crystal  space group  functional  interband ε2 (0.5 eV)  interband ε2 (0.75 eV)  interband ε2 (1 eV)  interband ε2 (1.25 eV)  interband ε2 (1.5 eV)  interband ε2 (2 eV)
GeSiTi  No. 15  DFT-r2SCAN  24  28  28  26  23  22